DFT results

* monolayer of SnSe isostructural with SnS, at +4% strain along the zigzag axis with the other axis held, in a form with the cell's two metals shifted opposite ways, on the polar form's lattice: r2SCAN+rVV10 (remark: not checked against measurements) energy relative to the polar form 65.20 meV per 4-atom cell